Simulation summary

compound; case; method; remark; result
amorphous InGaZnO4 of low density (5.24 g/cm³); "In atom (bonded to 5 O; 3.45 Å from the defect) at interstitial H (charge -1; as H on metal; nearest metals Ga at 1.6 Å, Zn at 3.1 Å, Zn at 3.2 Å, Ga at 3.2 Å and Zn at 3.3 Å)"; DFT-r2SCAN; "such values missed their lab check, which had only other elements; a learned potential made the glass; usually not the lowest form at this charge"; "quadrupole coupling C_Q of ¹¹⁵In 238 MHz; field-gradient asymmetry η 0.69"
In2O3 with an amorphous structure; "In atom (bonded to 5 O; 2.82 Å from the defect) at interstitial H (charge -1; as H on metal; nearest metals In at 2.0 Å, In at 2.0 Å, In at 2.6 Å, In at 2.8 Å and In at 3.4 Å)"; HSE06 on r2SCAN geometries; "such values missed their lab check, which had only other elements; a learned potential made the glass; usually not the lowest form at this charge"; quadrupole coupling C_Q of ¹¹⁵In -309 MHz
non-crystalline In–Ga–Zn oxide with [In]:[Ga]:[Zn] = 3:1:2; "In atom (bonded to 6 O; 2.88 Å from the defect) at interstitial H (charge -1; as a hydroxyl; nearest metals Zn at 2.3 Å, Zn at 2.5 Å, In at 2.6 Å, In at 2.6 Å and In at 2.9 Å)"; DFT-r2SCAN; "such values missed their lab check, which had only other elements; a learned potential made the glass; it may ionize in a larger cell; metals trap two of the electrons, and in HSE06 such forms are almost never as stable as charge +1; the sign means little, as η is near 1"; "quadrupole coupling C_Q of ¹¹⁵In -284 MHz; field-gradient asymmetry η 0.92"
amorphous In-Ga-Zn oxide (In:Ga:Zn = 5:1:3); "In atom (neighbours O at 2.00, 2.11, 2.13, 2.22 and 2.46 Å; nearest metal Ga at 2.89 Å; 2.68 Å from the defect) at an O vacancy (charge +2; the missing O was bonded to 2 In and 1 Zn; nearest metals Zn at 2.2 Å, In at 2.3 Å, In at 2.7 Å, Zn at 3.2 Å and In at 3.3 Å)"; HSE06 on r2SCAN geometries; "such values missed their lab check, which had only other elements; a learned potential made the glass"; "quadrupole coupling C_Q of ¹¹⁵In -394 MHz; field-gradient asymmetry η 0.47"